Calculated properties

According to G0W0@ωB97X-D3(BJ)//ωB97X-D3(BJ), gaseous CF3CH2I (name: 1,1,1-trifluoro-2-iodoethane) has a binding energy of occupied level 7, counted from the highest, with levels of like energy grouped of 16.5 eV, a binding energy of occupied level 8, counted from the highest, with levels of like energy grouped of 17.1 eV, a binding energy of occupied level 9, counted from the highest, with levels of like energy grouped of 17.1 eV and a binding energy of occupied level 10, counted from the highest, with levels of like energy grouped of 19.0 eV.
At the optB88-vdW//rev-vdW-DF2 level, the reaction Ru(tmm)(CO)3* → Ru(CO)3* + tmm* on Al-terminated RuAl(100) precovered with 16.1 H per nm² (1.61 nm² cell, tmm: trimethylenemethane) (remark: the same calculation in rev-vdW-DF2 missed its lab check on clean surfaces' barriers; DFT didn't follow the whole path; the clean surface's value is doubtful; it binds differently on the clean surface; the top lies below the separated reactants or products) shows a ΔΔE_TS (covered − clean, each vs. gas phase) of -0.87 eV.
At the RPBE level, Ge on Si's site near Si on Ni's site in cubic NiSi$_{2}$ (space group Fm$\bar{3}$m, cubic) (remark: not checked against measurements; the real crystal may never be dilute in its defects) shows a formation-energy difference from Ge_Ni of -0.58 eV.
According to PBEsol on HSE06 geometries, Ag on Hf's site in HfZrO4 (space group Pc) (polar orthorhombic phase, Hf and Zr in alternate (001) planes, charge 0, spin 1/2, about C1 symmetry, nucleus: Zr with 7 O at 2.09 to 2.26 Å, 2.09 Å from the atom with the most spin) (remark: hardly checked against measurements for such a metal; the isotropic part is numerically unsure by about 3 MHz; the isotropic part lacks core polarization) has an isotropic component of the ⁹¹Zr hyperfine tensor of 7.29 MHz.
According to ωB97M-V/SMD//B3LYP-D4, Cd–Te bond oxidation in Cd(OH)(H$_{2}$O)$_{2}$-TeH (CdTe cluster model) by aqueous H$_{2}$O$_{2}$ (extra explicit H2O: 3, etchant: 1 mol/L, reaction type: multistep oxidation) (remark: this method missed its lab check; a structure keeps a stray imaginary mode; includes the metal's uptake of water; the metal may hold too few waters) has a Gibbs energy of the fourth transition state relative to the separated reactants (Te-O forms and 2 H transfers, 25 °C) of -156.2 kJ/mol, a Gibbs energy of the fourth intermediate relative to the separated reactants (with the bond whole and a new group other than water on the metal after the oxidant has split, 25 °C) of -171.2 kJ/mol, a G$_{rel}$ (TS5, H transfer, 25 °C, zero at separated reactants) of -170.2 kJ mol⁻¹, a Gibbs energy of the fifth intermediate relative to the separated reactants (with the bond whole and a new group other than water on the metal after the oxidant has split, 25 °C) of -183.6 kJ/mol, a Gibbs energy of the sixth transition state relative to the separated reactants (2 H transfers, 25 °C) of -165.5 kJ/mol and a Gibbs energy of the sixth intermediate relative to the separated reactants (with the bond whole and a new group other than water on the metal after the oxidant has split, 25 °C) of -182.2 kJ/mol.
According to r²SCAN, an O atom (of a hydroxyl; neighbours Ga at 1.96 Å (which has 5 O), In at 2.18 Å (6 O), Zn at 2.33 Å (5 O); H at 0.974 Å; 0.97 Å from the defect) at interstitial H (charge -1; as a hydroxyl; nearest metals Zn at 2.4 Å, Zn at 2.4 Å, Zn at 2.4 Å, Ga at 2.6 Å and In at 2.7 Å) in In-Ga-Zn oxide (amorphous, 5:1:6 metal atomic ratio) (remark: such values missed their lab check; a learned potential made the glass; it may ionize in a larger cell; metals trap two of the electrons, and in HSE06 such forms are almost never as stable as charge +1; includes a lasting rearrangement of the glass) has a ¹⁷O NMR quadrupolar coupling parameter C_Q of -6.32 MHz and an EFG tensor asymmetry of 0.61.
According to RPBE//rev-vdW-DF2, the elementary step cyclo[CCH$_{2}$CHCHCCH$_{2}$CHCH]* → cyclo[CCH$_{2}$CHCHCCHCHCH]* + H* on the Rh(100) surface has an E$_{a}$ from the adsorbed reactant of 0.63 eV.
At the r2SCAN on HSE06 geometries level, a Fe–Zn defect pair (Fe$_{\mathrm{Ga}}$–Zn$_{\mathrm{Ga}}$) in wurtzite GaN (charge -1, spin 5/2, about Cs symmetry, nucleus: Ga with 4 N at 1.91 to 1.96 Å, 3.16 Å from the atom with the most spin, mean of 2 alike) shows a nuclear quadrupole coupling constant (NQCC) of gallium-69 of -9.38 MHz and a net spin within the atom's Voronoi cell of 0.015 electrons.
At the transition-state theory on RPBE//r2SCAN+rVV10 level, the reaction O-TiBr3* + H2O → O-TiBr2(OH)* + HBr (co-reactant's ligand exchange; following O-H* + TiBr4 → O-TiBr3* + HBr; the grafted Ti is bonded to one O of the surface) on α-cristobalite SiO$_{2}$(101) slab with 4.9 single Si–OH groups per square nanometer of surface (periodic cell with a 1.63 nm² cross section) (remark: r2SCAN+rVV10 missed its lab check on barriers) shows a lg(k/s⁻¹) for passage over the barrier from the adsorbed state at 300 °C of 6.4.
According to r2SCAN+rVV10, a free-standing (100) film of 6 cation layers cut from antipolar orthorhombic (Pbca) ZrO2 (indexed on a 10.1 × 5.3 × 5.1 Å cell, with 2 NH3 taken up on each face per 27 Å² cell) (remark: not checked against measurements; the bare film is only metastable; sensitive to the arrangement of H) has an ionisation energy minus that of the adsorbate-free film (taken from the bulk valence band edge, mean of both sides) of -3.12 eV.
At the ωB97M-V//r2SCAN+rVV10 level, SiH$_{3}$(NiPr$_{2}$) on the hydroxylated (001) facet of monoclinic-phase HfO$_{2}$ bearing 7.6 bridging OH nm⁻² (non-dissociative adsorption, θ = 0.95 nm⁻²) (remark: not checked against measurements) shows an E$_{ads}$ (negative for stable adsorption) of -1.08 eV.
At the r²SCAN level, an O atom (bonded to 2 In, 1 Ga and 1 Zn; 3.93 Å from the defect) at interstitial H (charge +1; as a hydroxyl; nearest metals Zn at 2.4 Å, Zn at 2.4 Å, In at 2.5 Å, In at 2.6 Å and In at 2.7 Å) in amorphous In-Ga-Zn oxide (In:Ga:Zn = 2:1:3) (remark: not checked against measurements; a learned potential made the glass; without the cell's charged background, about 0.2 eV higher per unit of positive charge; with the core hole its sign may differ) shows an initial-state chemical shift of the O 1s binding energy from its mean in the defect-free film of 0.07 eV and an initial-state contribution to the O 1s binding energy shift, referenced to the same atom with no defect present of 0.37 eV.
According to HSE06 on r2SCAN geometries, α-Ga$_{2}$O$_{3}$ (R-3c) with a 6.25% Al fraction on the Ga sublattice (2.6×10²¹ cm⁻³) (periodically doped with neutral impurities, r2SCAN cell parameters from before doping, excluding SOC) (remark: not checked against measurements) has a conduction band velocity normalized to the undoped band's at the level one electron per dopant would reach (corrected for the dopant array's band folding) of 0.99, an unfolded conduction-band spectral weight at the Fermi level expected for one electron per dopant of 98 %, an Al character of the conduction band at the Fermi level corresponding to one electron per dopant of 0.8 % and a contribution of the replaced host atom to the conduction band before doping, at the Fermi level for one electron per dopant of 3.2 %.
According to LAK on r2SCAN geometries, a Ga atom (neighbours O at 1.86, 1.90, 1.99, 2.11, 2.22 and 2.22 Å; nearest metal Ga at 2.89 Å; 5.14 Å from the defect) at an O vacancy holding one H (charge 0; as H on metal; the missing O was bonded to 3 Ga; nearest metals Ga at 2.0 Å, Ga at 2.0 Å, Ga at 2.1 Å, Ga at 3.2 Å and Ga at 3.4 Å) in amorphous GaZnO_x (Ga/Zn = 5/1) (remark: not checked against measurements; a learned potential made the glass; it may ionize in a larger cell; the isotropic part lacks core polarization; this form is never the stable one in HSE06) has a Fermi contact term of the ⁶⁹Ga nucleus of 177 MHz, a ⁶⁹Ga hyperfine tensor principal component with the smallest absolute value of 173 MHz, a gallium-69 principal hyperfine parameter A of intermediate magnitude of 173 MHz and a largest-magnitude ⁶⁹Ga A-tensor principal component of 184 MHz.
According to r2SCAN+rVV10, the etch step *AlF + HF(g) → *AlF-F + H (on 1 N) (HF splitting its H-F bond) on AlN(0001), with three F for every four top Al atoms (at a site with one Al that starts bonded to F at 1.67, N at 1.91, N at 1.93 and N at 1.93 Å, 1.00 nm² cell) (remark: not checked against measurements; other bonds change too; the polar slab has an unscreened field) has a lowest-energy-product ΔE for the same dissociation, from separated reactants, bonding may differ from the equation of -1.56 eV.
At the LDA on r2SCAN+rVV10 geometries level, a short-circuited CoSi$_{2}$(001)/Hf$_{0.5}$Zr$_{0.5}$O$_{2}$(001)/CoSi$_{2}$(001) capacitor with a ferroelectric Pca2_1 film and Si-terminated electrodes (8 cation planes thick, ordered alloy, fluorite-type CoSi2 strained to fit the film, abrupt single-domain model, polarization counted from cubic fluorite, with 1/2 O removed and 1/2 N added for each outermost cation at its top interface, polarized away from the top interface) (remark: the same calculation in HSE06 missed its lab check; the electrode is strained by up to 5.1%) shows an electron barrier height for polarization directed away from the interface of 1.21 eV, an electron barrier height for polarization directed toward the interface of 1.24 eV, a Φ$_{p}$ (P pointing away from the interface) of 2.75 eV and a p-type Schottky barrier with polarisation pointing towards the interface of 2.72 eV.